Ru$_3$PtAl$_4$ (space group No. 166) by HSE06 → calculated bandgap 0.00 eV
ZrTiWTe$_6$ (space group No. 149) by vdW-DF3-opt2 → calculated bandgap 0.00 eV
Ti$_4$Nb$_3$WCu$_4$ (space group No. 107) by LDA → calculated bandgap 0.00 eV
CsC(010) surface (space group No. 62), 7.4 Å thick film by r²SCAN (remark: doubtful: the cells may differ in a second way, such as a distortion that only some of them made, so their differences needn't come from the stated change) → γ$_{surf}$ 0.25 J/m^2
Sc$_3$RhCu$_2$(10$\bar{1}$0) surface (space group No. 164), 11.8 Å thick film by r²SCAN → γ$_{surf}$ 1.65 J/m^2
Y$_4$PdGa$_{12}$ (space group No. 229) by PBEsol → mean density of states in a window of roughly ±0.4 eV centred on E$_F$ 0.262 states/eV per atom
ZnCdSiF$_8$ (space group No. 8) by r²SCAN → mass density 4.810 g/cm^3, mean nearest-neighbour distance 1.820 angstrom, cell length a 8.734 angstrom, unit-cell parameter b 6.735 angstrom, c lattice constant 4.338 angstrom, angle between the a and c axes of the conventional cell 104.5 deg
Ca$_2$LaN$_2$(11$\bar{2}$0) surface (space group No. 166), 5.5 Å thick film by HISS → mean density of states in a window of roughly ±0.2 eV centred on E$_F$ 0.286 states/eV per atom
anorpiment (As2S3) (space group P-1), Sb substituting for As (site 1 of 4), 1 in 16 by MACE-MPA-0+D3(BJ) (machine-learned potential) → ΔE$_{sub}$ -0.22 eV
MgIn$_2$SiO$_6$ (space group No. 87) by r²SCAN → electron effective mass 0.25 m₀
TaMo2CN2 (space group P-6m2), (11-20) surface, 4.3 Å film by HSE06 → E$_{vac}$ − E$_F$ 4.11 eV
Pd$_2$Sn(10$\bar{1}$0) surface (space group No. 189), 12.8 Å thick film by MACE-MPA-0 (machine-learned potential) → γ$_{surf}$ 1.15 J/m^2
TiTaNb6 (space group Amm2), Mn substituting for Nb (site 2 of 4), 1 in 24 by HSEsol → mean density of states in a window of roughly ±0.4 eV centred on E$_F$ 0.999 states/eV per atom
Nb$_3$Au$_2$ (space group No. 139), Ag atom occupying an Au lattice site, on 1 of 10 sublattice sites by PBEsol → mean density of states in a window of roughly ±0.4 eV centred on E$_F$ 0.649 states/eV per atom
La$_2$PtGa(010) surface (space group No. 11), 8.6 Å thick film by SG4 (remark: doubtful: it includes the strain energy of another functional's geometry) → γ$_{surf}$ 1.04 J/m^2
CsMgTlTe$_2$ (space group No. 12) by PET-OMAD-S (machine-learned potential) → cell volume per atom 38.7 Å^3/atom